gas-phase reaction Hf(CH2Ph)Cl3 → HfCl3 + CH2Ph; ωB97M(2)//PBE0-D3(BJ) (remark: not checked against measurements); bond dissociation enthalpy at 298 K: 293.0 kJ/mol
gas-phase reaction LaPh3 → LaPh2 + Ph; CCSD(T)//PBE0-D3(BJ) (remark: not checked against measurements); bond dissociation enthalpy at 298 K: 323.8 kJ/mol
gas-phase reaction AlH2(SH) → AlH2 + SH; PBE0-D3(BJ) (remark: not checked against measurements); bond dissociation enthalpy at 298 K: 395.1 kJ/mol; reaction entropy at 298 K and 1 bar: 141 J/(mol K)
the gas-phase reaction ZrCl3(OSiH3) → ZrCl3 + OSiH3; ωB97M-V//PBE0-D3(BJ) (remark: not checked against measurements); bond dissociation enthalpy at 298 K: 546.9 kJ/mol; Gibbs energy of reaction at 298 K and 1 bar: 498 kJ/mol; Gibbs energy of reaction at 500 K and 1 bar: 462 kJ/mol; Gibbs energy of reaction at 700 K and 1 bar: 427 kJ/mol
gas-phase reaction SiH3(SH) → SiH3 + SH; ωB97M-V//PBE0-D3(BJ) (remark: not checked against measurements); bond dissociation enthalpy at 298 K: 371.7 kJ/mol; Gibbs energy of reaction at 298 K and 1 bar: 330 kJ/mol; Gibbs energy of reaction at 500 K and 1 bar: 301 kJ/mol; Gibbs energy of reaction at 700 K and 1 bar: 273 kJ/mol
gas-phase reaction GeH2(C2H4) → GeH2 + C2H4; ωB97M(2)//PBE0-D3(BJ) (remark: not checked against measurements); bond dissociation enthalpy at 298 K: 74.0 kJ/mol
gas-phase reaction TeH(NCO) → TeH + NCO; PBE0-D3(BJ) (remark: not checked against measurements; spin-orbit coupling is treated only roughly); bond dissociation enthalpy at 298 K: 238.5 kJ/mol; reaction entropy at 298 K and 1 bar: 130 J/(mol K)
gas-phase reaction Mo(PhEt)(CO)3 → Mo(CO)3 + PhEt, PhEt: ethylbenzene; ωB97M-V//PBE0-D3(BJ) in PySCF (remark: not checked against measurements); bond dissociation enthalpy at 298 K: 275.9 kJ/mol
gas-phase reaction Ta(NEt)(NH2)3 → Ta(NEt)(NH2)2 + NH2; PBE0-D3(BJ) (remark: not checked against measurements); bond dissociation enthalpy at 298 K: 416.6 kJ/mol; reaction entropy at 298 K and 1 bar: 159 J/(mol K)
the gas-phase reaction Co(OAc)3 → Co(OAc)2 + OAc; PBE0-D3(BJ) (remark: not checked against measurements; the functionals disagree widely); bond dissociation enthalpy at 298 K: 188.6 kJ/mol; reaction entropy at 298 K and 1 bar: 235 J/(mol K)
gas-phase reaction Ag(hfac)(PH3) → Ag(hfac) + PH3, hfac: hexafluoroacetylacetonato; ωB97M(2)//PBE0-D3(BJ) (remark: not checked against measurements); bond dissociation enthalpy at 298 K: 123.7 kJ/mol
gas-phase reaction InCpCl2 → InCpCl + Cl; ωB97M-V//PBE0-D3(BJ) (remark: not checked against measurements); bond dissociation enthalpy at 298 K: 364.6 kJ/mol; Gibbs energy of reaction at 298 K and 1 bar: 323 kJ/mol; Gibbs energy of reaction at 500 K and 1 bar: 294 kJ/mol; Gibbs energy of reaction at 700 K and 1 bar: 264 kJ/mol
the gas-phase reaction SiCl3(NH2) → SiCl3 + NH2; ωB97M-V//PBE0-D3(BJ) (remark: not checked against measurements); bond dissociation enthalpy at 298 K: 464.3 kJ/mol; Gibbs energy of reaction at 298 K and 1 bar: 418 kJ/mol; Gibbs energy of reaction at 500 K and 1 bar: 386 kJ/mol; Gibbs energy of reaction at 700 K and 1 bar: 355 kJ/mol
gas-phase reaction ZrCp2Me2 → ZrCpMe2 + Cp; ωB97M(2)//PBE0-D3(BJ) (remark: not checked against measurements); bond dissociation enthalpy at 298 K: 446.8 kJ/mol
gas-phase reaction Zn(SiMe3)2 → Zn(SiMe3) + SiMe3; ωB97M-V//PBE0-D3(BJ); bond dissociation enthalpy at 298 K: 266.9 kJ/mol; Gibbs energy of reaction at 298 K and 1 bar: 214 kJ/mol; Gibbs energy of reaction at 500 K and 1 bar: 177 kJ/mol; Gibbs energy of reaction at 700 K and 1 bar: 140 kJ/mol
the gas-phase reaction Si(SiMe3)F3 → SiF3 + SiMe3; r2SCAN-D4//PBE0-D3(BJ); bond dissociation enthalpy at 298 K: 336.1 kJ/mol
gas-phase reaction TaCl4(dmae) → TaCl4 + dmae, dmae: 2-dimethylaminoethoxo; CCSD(T)//PBE0-D3(BJ) (remark: not checked against measurements); bond dissociation enthalpy at 298 K: 496.5 kJ/mol
gas-phase reaction TeCl(OMe) → TeCl + OMe; r2SCAN-D4//PBE0-D3(BJ) (remark: not checked against measurements; spin-orbit coupling is treated only roughly); bond dissociation enthalpy at 298 K: 201.5 kJ/mol
the gas-phase reaction BCl3(NH3) → BCl3 + NH3; PBE0-D3(BJ) (remark: this method missed its lab check); bond dissociation enthalpy at 298 K: 104.9 kJ/mol; reaction entropy at 298 K and 1 bar: 151 J/(mol K)
gas-phase reaction La(NCO)3 → La(NCO)2 + NCO; ωB97M(2)//PBE0-D3(BJ) (remark: not checked against measurements); bond dissociation enthalpy at 298 K: 505.7 kJ/mol
the gas-phase reaction LaCp2H → LaCp2 + H; r2SCAN-D4//PBE0-D3(BJ) (remark: not checked against measurements); bond dissociation enthalpy at 298 K: 276.6 kJ/mol
gas-phase reaction GaBr3(NHMe2) → GaBr3 + HNMe2; ωB97M(2)//PBE0-D3(BJ) (remark: this method missed its lab check); bond dissociation enthalpy at 298 K: 153.3 kJ/mol
gas-phase reaction Cu(hfac)(thf) → Cu(hfac) + THF, hfac: hexafluoroacetylacetonato, thf: tetrahydrofuran; CCSD(T)//PBE0-D3(BJ); bond dissociation enthalpy at 298 K: 115.8 kJ/mol
gas-phase reaction GaH3(NHMe2) → GaH3 + HNMe2; ωB97M-V//PBE0-D3(BJ) (remark: this method missed its lab check); bond dissociation enthalpy at 298 K: 102.3 kJ/mol; Gibbs energy of reaction at 298 K and 1 bar: 60 kJ/mol; Gibbs energy of reaction at 500 K and 1 bar: 30 kJ/mol; Gibbs energy of reaction at 700 K and 1 bar: 2 kJ/mol